First-principles data

Q: What does rVV10 give for GaAsP2Se6 in R3?
A: The mh* (harmonic average over directions) is 0.557 m_0, the arithmetic mean of the Voigt and Reuss shear moduli is 6.87 GPa, the aggregate Young's modulus Y (VRH) is 18.81 GPa, the elastic constant C11 is 49.32 GPa and the elastic constant C12 is 34.29 GPa.

Q: What does DFT-PBEsol give for monoclinic YInN2 in C2/m (remark: doubtful)?
A: The mh* (harmonic average over directions) is 0.485 m_0.

Q: What does DFT-PBEsol give for rhombohedral LuAl2GaO6 in R3?
A: The mh* (harmonic average over directions) is 3.174 m_0.

Task: estimate the DFT-PBE result for triclinic SnSiGe2O8 in P-1 (+1% biaxial strain in the (001) plane, other dimensions held).
Answer: mh* (harmonic average over directions) 1.441 m_0, strain energy 2.657 meV/atom and mean in-plane stress σ∥ (positive = tensile) 4.509 GPa